Simulation summary

an O vacancy with added S near the interface of amorphous Al2O3 on β-Ga2O3(-201), 1.1 Å into the β-Ga2O3 from interface 1 by HISS (remark: one site in one model; the same calculation in HSE06 missed its lab check) => E(+2/0) − E_V(β-Ga₂O₃) 2.46 eV